a-HfO₂ with a surface OH coverage of 6.7 per nm², trimethylindium adsorbed on a full inhibitor layer of (dimethylamino)trimethylsilane (bound by SiMe3(NMe2) + H* → SiC3H9* + C2H7N; 2.5 per nm²), surface cell area 1.19 nm² by rev-vdW-DF2//r2SCAN+rVV10 (remark: not checked against measurements; one patch of a glass that a learned potential made) -> non-dissociative adsorption energy (negative if bound) -0.34 eV
clean TiN(100), HfCl4 adsorbed on a full inhibitor layer of acetic acid (bound by AcOH → C2H3O2* + ½ H2; 5.6 per nm²), less one molecule per cell,, surface cell area 1.78 nm² by r2SCAN+rVV10 (remark: not checked against measurements) -> non-dissociative adsorption energy (negative if bound) -2.22 eV